DFT results

At the r²SCAN+rVV10 level, the (010) surface of Cu3ZnTe4 [Cm] shows a surface energy σ of 0.50 J/m2.
According to r²SCAN+rVV10, La$_2$Co$_2$S$_5$ [Cmc2$_1$, No. 36] has a computed bandgap of 0.88 eV.